Simulation summary

formula  space group  method  result
Co2TiIn  Fm-3m  DFT-PBEsol  largest atomic moment 0.64 μB; magnetisation 0.22 T; size of the spin polarisation at Fermi level 84 %; lead of parallel spins over the best other order 7 meV per magnetic atom
V3Tc4Mn  Im-3m, cubic  r²SCAN+rVV10  largest atomic moment 3.07 μB; magnetisation 0.26 T; size of the spin polarisation at Fermi level 56 %; lead of parallel spins over the best other order 89 meV per magnetic atom
Mn2Ga6P  R-3m, rhombohedral  DFT-r2SCAN  largest atomic moment 1.69 μB; magnetisation 0.00 T; size of the spin polarisation at Fermi level 0.00 %; lead of parallel spins over the best other order -127 meV per magnetic atom
Ru3O4  Pmn2_1, orthorhombic  DFT-r2SCAN  largest atomic moment 0.81 μB; magnetisation 0.00 T; size of the spin polarisation at Fermi level 0.00 %